Calculated properties

formula & symmetry & system & theory & remark & result \\
\hline
wurtzite GaN & P63mc & Al on Ga's site next to Mn on Ga's site, charge -1, spin 5/2, about C1 symmetry, nucleus: Ga with 4 N at 1.91 to 1.96 Å, 3.18 Å from the atom with the most spin & DD-PBE0 on HSE06 geometries & the isotropic part lacks core polarization & A$_{iso}$(⁶⁹Ga) 8.83 MHz; ⁶⁹Ga anisotropic hyperfine parameter b (A∥ = a + 2b) 0.62 MHz \\
2H-stacked MoTe$_{2}$ (P63/mmc) in which sulfur substitutes for 2.08% of the tellurium atoms (impurity density 5.4×10²⁰ cm⁻³) & - & bulk layered crystal, periodic array of neutral dopants, at the undoped r2SCAN+rVV10 lattice, no spin-orbit coupling & HSE06 on r²SCAN+rVV10 geometries & not checked against measurements & separation of the K conduction valley above the conduction band edge in the pristine host 0.176 eV; Δ(E_K − E$_{CBM}$) of the conduction valley at K on doping -0.036 eV; E$_{VBM}$ − E$_{v}$(K) in the undoped host 0.052 eV; change on doping of the energy by which the K valence valley sits below E$_{V}$ 0.030 eV \\
amorphous SiO2 with 4.1 OH per nm² & - & band of the bend of OH bonded to Si (mixed with the Si-O stretch of OH bonded to Si; motion of the slab's own bonds; the 2nd highest in wavenumber of 3 such; one mode per cell) at the reacting site before the step O-H* + (O)2Hf(C5H5)(NMe2)* → (O)3Hf(C5H5)* + HNMe2 (earlier: HfCp(NMe2)3 binds at O-H and loses NMe2 as HNMe2, then the grafted group loses NMe2 as HNMe2 to another O-H), 1.5 nm² cell & r²SCAN+rVV10 & such values missed their lab check in r2SCAN+rVV10; one small patch, and a learned potential made the glass & ν̃_harm 1061 1/cm \\
adsorbate-free RuAl(110) & - & ordered monolayer of the thiol C7H8S (R-SH → RS* + ½ H2, R = benzyl), 3.99 molecules per nm², 2 per cell & BEEF-vdW on rev-vdW-DF2 geometries & this kind of calculation missed its lab check; r2SCAN+rVV10's magnetism here may be an artefact; such changes were mostly too negative & work function shift relative to the uncoated surface -0.99 eV \\
Rh(hfac)(CO)$_{2}$ + AlH(CH$_{3}$)$_{2}$ → RhH(CO)$_{2}$ + Al(hfac)(CH$_{3}$)$_{2}$ (gas phase) & - & hfac: hexafluoroacetylacetonate & PW6B95-D3(BJ)//ωB97X-D3(BJ) & not checked against measurements & TS enthalpy at 298 K relative to separated reactants (singlet pathway, step 1 of 2) -30.5 kJ mol⁻¹ \\
gas-phase oxidative-addition pathway from Co(CO)$_{3}$ + CH$_{3}$OH to CoH(CH$_{3}$O)(CO)$_{3}$ & - & - & transition-state theory with Eckart tunneling on r²SCAN-D4//ωB97X-D3(BJ) & the same calculation in ωB97M-V missed its lab check on rates; may be far slower at low pressure & log₁₀ of the rate coefficient in cm³ molecule⁻¹ s⁻¹ at 100 °C in the high-pressure limit -22.8; log₁₀ of the rate coefficient in cm³ molecule⁻¹ s⁻¹ at 200 °C in the high-pressure limit -20.9; log₁₀ of the rate coefficient in cm³ molecule⁻¹ s⁻¹ at 300 °C in the high-pressure limit -19.6; log₁₀ of the rate coefficient in cm³ molecule⁻¹ s⁻¹ at 400 °C in the high-pressure limit -18.6 \\
IrAl & Pm$\bar{3}$m, cubic & Pd-on-Ir substitution & optB86b-vdW on r²SCAN geometries & not checked against measurements & Pd impurity formation energy, referenced to bulk Pd and bulk Ir 0.39 eV \\
pristine Pt(111) & - & Si atom (in ClH2Si; bonded to 2 H and Cl, and to Pt of the surface) of the adsorbed product of the step SiH2Cl2 → SiH2Cl* + Cl*, coverage 0.94 per nm² & r²SCAN on r²SCAN+rVV10 geometries & the program warned about the relaxation's electronic state; the product may have lower forms & Si Bader charge (ground state) 2.52 e; Bader charge of Si with the core hole (hole charge included) 1.42 e; Bader electron gain ΔN of the adsorbate in response to core ionization (overestimates the transferred charge) 1.22 \\
amorphous phase of In-Ga-Zn-O with 1:2:1 cation stoichiometry & - & O atom (bonded to 1 Ga and 2 Zn; 3.04 Å from the defect) at an O vacancy holding one H (charge +1; as H on metal; the missing O was bonded to 1 In and 2 Ga; nearest metals Ga at 1.7 Å, In at 2.7 Å, Ga at 2.9 Å, Ga at 3.0 Å and Zn at 3.1 Å) & LAK on r²SCAN geometries & such values missed their lab check; a learned potential made the glass & nuclear quadrupole coupling constant C_Q of ¹⁷O 4.89 MHz \\
initially bare amorphous InGaZnO$_{4}$, with O replaced by 2 F at 3.4 per nm² & - & recoil ejection of GaF from the surface, kick along the outward normal to the group GaF as a whole with ligands that it shared with its neighbours, which has 2 Ga-O, 2 Ga-F and 1 F-Zn bonds to the surface and whose Ga lies 1.52 Å below the highest atom, 1.16 nm² cell at 0 K, one trajectory after a recoil of 14.89 eV, the departing fragment being the kicked atoms with any ligands that hung on them, less any that have broken away & r²SCAN molecular dynamics & a learned potential made the glass & rise of the departing fragment at 130.69 fs 3.51 Å \\
substitutional Nb at the Co site 0.1 Å below the Co/Si-terminated CoSi(100) surface & - & - & BEEF-vdW on rescaled rev-vdW-DF2 geometries & the same calculation in rev-vdW-DF2 missed its lab check on pure metals & E$_{segr}$ from a like site at 4.3 Å depth to this site (negative if exothermic) -1.46 eV \\
wurtzite AlN & - & K-on-Al substitution, net spin 1 μB at charge -1 and 0 μB at charge -2 & HISS & such values missed their lab check & vertical photoluminescence energy for electron capture at charge -1 2.95 eV; vertical absorption energy for exciting an electron from the defect at charge -2 to the conduction band 4.90 eV; vertical photoluminescence energy for hole capture at charge -2 1.72 eV; vertical optical ionization energy, hole to the valence band, initial charge state -1 3.67 eV \\
rhombohedral perovskite LaAlO$_{3}$ & - & defect pair of a Hf-on-Al substitution and a Si-on-Al substitution, charge +2, atom: Si with 6 O at 1.78 to 1.82 Å, part of the defect & r2SCAN & - & net Bader charge on Si in the ground state 3.23 e \\
amorphous In-Ga-Zn oxide (In:Ga:Zn = 1:3:6) & - & O atom (bonded to 3 Ga and 1 Zn; 2.70 Å from the defect) at interstitial H (charge +1; as a hydroxyl; nearest metals Ga at 2.4 Å, Zn at 2.6 Å, Zn at 2.6 Å, Ga at 2.8 Å and Zn at 3.1 Å) & r2SCAN & not checked against measurements; a learned potential made the glass; without the cell's charged background, about 0.2 eV higher per unit of positive charge; with the core hole its sign may differ & initial-state ΔBE(O 1s) vs. the O mean in the defect-free film 0.89 eV; change in the atom's initial-state O 1s binding energy on introducing the defect 0.01 eV \\
gas-phase reaction SiH$_{2}$F$_{2}$ + H$_{2}$ → SiH$_{3}$F + HF & - & - & transition-state theory with Eckart tunneling on CCSD(T)//ωB97X-D3(BJ) & the same calculation in ωB97M-V missed its lab check on rates & log₁₀ of the rate coefficient in cm³ molecule⁻¹ s⁻¹ at 100 °C in the high-pressure limit -47.8; log₁₀ of the rate coefficient in cm³ molecule⁻¹ s⁻¹ at 200 °C in the high-pressure limit -40.3; log₁₀ of the rate coefficient in cm³ molecule⁻¹ s⁻¹ at 300 °C in the high-pressure limit -35.3; log₁₀ of the rate coefficient in cm³ molecule⁻¹ s⁻¹ at 400 °C in the high-pressure limit -31.8 \\
decomposition of Si$_{3}$H$_{8}$* to SiH$_{3}$SiH$_{2}$* + SiH$_{3}$* on t-WSi$_{2}$(112) with Si termination and a precoverage of 9.6 CO/nm² & - & 1.24 nm² cell & harmonic transition-state theory on r²SCAN+rVV10//rev-vdW-DF2 & the same calculation in rev-vdW-DF2 missed its lab check on clean surfaces' barriers; the layer has a lower arrangement that the search missed; the surface itself rearranges; counts from the reactant's rearranged layer; the search may have missed a lower arrangement of the layer; may include a further rebuilding of the surface; the layer is metastable; a lower path may have been missed; no saddle, and the path may rise further & log10 of the reactive sticking coefficient at 300 °C, neglecting site blocking by the layer -25.2 \\